First-principles data

DFT-r2SCAN run on Mn₁₇Fe₁₂(110) in I4̄3m finished: surface energy = 1.7 J/m2
DFT-r2SCAN run on chalcopyrite lithium gallium telluride(102) in I4̄2d finished: surface energy = 0.4 J/m2
r²SCAN+rVV10 run on BaSiTe3 in P-1, (101) surface (remark: perhaps lowered by a distortion) finished: surface energy = 0.3 J/m2
DFT-r2SCAN run on La₁₂Ni₆Ga(100) in Im3̄, without spin polarization finished: surface energy = 0.8 J/m2
DFT-r2SCAN run on Ta2NbRe in Fm-3m, (210) surface finished: surface energy = 3.1 J/m2
DFT-r2SCAN run on Sc₅Se₂(010) in C2/c finished: surface energy = 1.1 J/m2
DFT-r2SCAN run on SrAg₉Al₂(112) in I4₁/amd finished: surface energy = 1.0 J/m2
DFT-r2SCAN run on Tl₂HgSnSe₄(100) in I4̄2m finished: surface energy = 0.2 J/m2
r²SCAN+rVV10 run on carbon tetrafluoride(100) in C2/c finished: surface energy = 0.1 J/m2
r²SCAN+rVV10 run on AgCdGaTe₃(103) in I4̄2d finished: surface energy = 0.4 J/m2
DFT-r2SCAN run on Mg₃InN(111) in Pm3̄m finished: surface energy = 1.0 J/m2
DFT-r2SCAN run on AgAlTeSe in Cc, (11-1) surface finished: surface energy = 0.3 J/m2